Calculated properties

ScAl₃ (Pm3̄m), vacancy-mediated migration of tungsten, substitutional on the Al site, paired with V_Al by RPBE on r²SCAN geometries (remark: not checked against measurements) -> vacancy–solute binding energy, positive for attraction 0.13 eV
MgCl2(10-14), reaction Mg(CO)* + CO(g) → Mg(CO)2* at a top Mg atom (originally bonded to 5 Cl), 1.56 nm² cell by RPBE//r²SCAN+rVV10 (remark: not checked against measurements; a state may be metastable) -> reaction energy of the ligand uptake step 0.70 eV
bare (001) surface of C54-TiSi₂, surface Ti atom (bonded to 8 Si, and to Cl of the adsorbate; level with the adsorbate-free surface's top heavy atom) beside intact adsorbed HCl, coverage = 0.64/nm2 by r²SCAN+rVV10 (remark: the thin slab distorts; the surface is metastable, as it has a lower form; at best metastable, as a reacted form is lower) -> shortest Ti–Si bond 2.55 angstrom, largest bonded Ti–Si distance 2.89 angstrom, d(Ti–Cl_ads) 2.65 angstrom
Al vacancy complexed with substitutional O on the N site at the 180° (112̄0) domain wall in wurtzite AlN, inversion boundary with armchair geometry, one defect of charge -2 per 107 Å² of boundary, on sites (0.333, 0.667, 0) and (0.333, 0.667, -0.5) of the nonpolar prototype cell by HSE06 on r²SCAN+rVV10 geometries (remark: not checked against measurements; the defect partly reverses its neighbours; uncorrected for its images' field, which can attract the wall) -> defect–domain-wall binding energy (positive = attractive) 0.257 eV, magnitude of the defect energy difference between the two domains 0.843 eV
gaseous V(CF3)Cl3, name: trichloro(trifluoromethyl)vanadium by ωB97M-V without VV10//ωB97X-D3(BJ) -> permanent dipole moment 1.48 D
pašavaite (Pb₂Pd₃Te₂), r2SCAN-optimized geometry with lattice parameters a < c < b by r²SCAN with spin–orbit coupling + Boltzmann transport with a constant mean free path (remark: not checked against measurements) -> orbital contribution to the transverse MR ratio (3-axis avg., B·λ = 100 T·nm) 2.1 %, orbital contribution to the transverse MR ratio (3-axis avg., B·λ = 1000 T·nm) 60 %, three-axis-averaged longitudinal orbital magnetoresistance at Bλ = 100 T·nm 0.75 %, three-axis-averaged longitudinal orbital magnetoresistance at Bλ = 1000 T·nm 14 %
reaction ZnCl₂(OH₂)⁺(g) → ZnCl(OH₂)⁺(g) + Cl(g) by ωB97M-V//ωB97X-D3(BJ) (remark: not checked against measurements) -> reaction energy for dissociation at 0 K 0.89 eV
CH₂NH surface species on a Mo₃Si(110) slab with silicon termination by rev-vdW-DF2 -> ΔZPE_ads 0.09 eV, net QTAIM charge on the adsorbate -0.83 e, ΔΦ_ads at an area of 1.35 nm² per adsorbate -0.22 eV, maximum harmonic vibrational wavenumber of the adsorbate 3319 1/cm
low-density amorphous InGaZnO₄ (5.53 g/cm³), Ga atom (neighbours O at 1.81, 1.82 and 1.85 Å; nearest metal Zn at 3.15 Å; 1.86 Å from the defect) with the most spin in its sphere at an O vacancy (charge +1; the missing O was bonded to 1 In, 1 Ga and 1 Zn; nearest metals Ga at 1.9 Å, In at 2.1 Å, Zn at 2.7 Å, Zn at 2.8 Å and Zn at 3.4 Å) by HSE06 on r²SCAN geometries (remark: a learned potential made the glass; it may ionize in a larger cell; this form is never the stable one in HSE06) -> site-projected s spin magnetisation (PAW sphere) 0.054 electrons, atomic p spin population (PAW sphere) 0.066 electrons, local d spin magnetization in the PAW sphere 0.013 electrons
the gas-phase reaction MoO2Br2 + Si(NH2)3 → MoO2Br + SiBr(NH2)3, second reactant: a molecular model of a K centre, which is a threefold Si with an unpaired electron; surface modeled: silicon nitride by CCSD(T)//ωB97X-D3(BJ) (remark: not checked against measurements; the pair has a much lower bound form, so the molecule may stay on the site instead) -> ΔH_rxn at 298 K -80.2 kJ mol⁻¹
Rh(acac)(CO)2 adsorbed on Rh(111) precovered with 10.2 O per nm², 1.57 nm² cell, acac: acetylacetonate by rev-vdW-DF2 (remark: this method missed its lab check on clean surfaces) -> binding energy to the surface (negative if bound) -1.09 eV
CH₂C(C)CH* + O* -> CH₂C(C)C* + OH* on Ru (0001) by optB88-vdW//rev-vdW-DF2 (remark: the same calculation in rev-vdW-DF2 missed its lab check) -> ΔE‡ from the separately adsorbed reactants 1.96 eV
bare CoSi₂(111) slab whose topmost trilayer is Si–Co–Si, N atom (bonded to 2 C and Si, and to Si of the surface; one of 2 alike) of intact adsorbed SiMe2(NMe2)2, coverage = 0.91/nm2 by r²SCAN ΔSCF on r²SCAN+rVV10 geometries (remark: not checked against measurements) -> chemical shift of the nitrogen 1s binding energy relative to N with 2 C and one Si as neighbours in bis(dimethylamino)dimethylsilane vapour, with the surface's pre-adsorption work function added 1.71 eV, initial-state part of the N 1s shift (relative to N bonded to 2 C and Si in gaseous SiMe2(NMe2)2, after adding the adsorbate-free surface's work function) 4.26 eV, final-state (screening) part of the N 1s shift (relative to N bonded to 2 C and Si in gaseous SiMe2(NMe2)2, after adding the adsorbate-free surface's work function) -2.55 eV
clean copper (111) surface, inhibitor layer of 1-octanethiol (bound by OctSH → C8H17S* + ½ H2), cell footprint 1.48 nm² by RPBE//r²SCAN+rVV10 (remark: r2SCAN+rVV10 missed its lab check on layers' densities and losses) -> saturation density of molecules, until sites are exhausted or further molecules bind over 1.4 eV more weakly than the first 6.1 molecules per nm²
W (Im3̄m), step edge parallel to [11̄1] between (110) terraces, non-reconstructed (4 3 1̄) vicinal slab, 1 ML step height, 9.0 Å terrace width by RPBE on rescaled PBEsol geometries (remark: such dipoles came out smaller than the few measured ones) -> step dipole moment per repeat unit (positive when it reduces the work function) 0.177 D
c-Si, substitutional nitrogen impurity, spin magnetic moments of 1 and 0 μB in charge states 0 and -1, respectively by r²SCAN (remark: such values missed their lab check) -> reorganisation energy λ for q = 0, starting at the q = -1 equilibrium geometry 0.21 eV, Huang–Rhys factor for lattice relaxation after the charge-state change -1 → 0, evaluated in charge state 0 8.7, ħω_eff, charge state q = 0, along the 0/-1 configuration coordinate 24 meV, reorganisation energy λ for q = -1, starting at the q = 0 equilibrium geometry 0.13 eV, Huang–Rhys factor for lattice relaxation after the charge-state change 0 → -1, evaluated in charge state -1 6.2, ħω_eff, charge state q = -1, along the 0/-1 configuration coordinate 20 meV